| compound | system | theory | remark | size of the quadrupole coupling C_Q of ¹⁷O (mean over 32 sites) [MHz] | size of the quadrupole coupling C_Q of ¹⁷O (lowest of 32 sites) [MHz] | size of the quadrupole coupling C_Q of ¹⁷O (highest of 32 sites) [MHz] | scatter (1σ) of the size of the quadrupole coupling C_Q of ¹⁷O (over 32 sites) [MHz] | size of the quadrupole coupling C_Q of ¹⁷O (mean over the 5 sites where it's bonded to 1 Ga and 1 Zn) [MHz] | size of the quadrupole coupling C_Q of ¹⁷O (mean over the 3 sites where it's bonded to 2 In) [MHz] |
|---|---|---|---|---|---|---|---|---|---|
| a-InGaZnO₄ at a low density of 5.53 g/cm³ | hydroxyl's O at interstitial H (charge -1; with two electrons trapped on metals) | LAK on r²SCAN geometries | such values missed their lab check; a learned potential made the glass; some sites may ionize in a larger cell; some sites aren't minima in HSE06; most sites include a lasting rearrangement of the glass; most sites are probably less stable than at charge +1 | 6.02 | 3.90 | 7.09 | 0.81 | 6.60 | 6.15 |